compound  space group  system  functional  result
As3HfSc2  I4/mmm  -  LAK  density of states N(E) averaged over approximately EF ± 0.2 eV 0.254 states/eV per atom
MnRhCoSi  F-43m  -2% biaxial strain in the (001) plane  DFT-r2SCAN  density of states N(E) averaged over approximately EF ± 0.2 eV 0.236 states/eV per atom; ⟨vF⟩ 6.663 10⁵ m/s; electron spin polarization in an energy window around EF 95.58 %; largest local magnetic moment (spin contribution) 3.512 μB; orbital magnetic moment of the most magnetic element 0.016 μB; E_strain 9.045 meV per atom